Simulation summary

crystal & space group & functional & result \\
\hline
WTh$_3$N$_6$ & Cmc2$_1$ & DFT (r2SCAN) & electrons per atom (filled shells, Th 6d) 1.7; band centre from the valence band top (filled shells, Th 6d) -2.60 eV; electrons per atom (filled shells, Th 5f) 0.6; band centre from the valence band top (filled shells, Th 5f) -1.37 eV; electrons per atom (filled shells, W 5d) 3.5; band centre from the valence band top (filled shells, W 5d) -3.71 eV \\
CdSr$_2$AsP & Cmc2$_1$ & r²SCAN+rVV10 & field gradient Vzz (Cd) -5.80 ×10²¹ V/m²; field gradient's asymmetry (Cd) 0.89; field gradient Vzz (As) 13.0 ×10²¹ V/m²; field gradient's asymmetry (As) 0.99; quadrupole coupling size (As) 97.6 MHz; highest NQR line (As) 56.2 MHz \\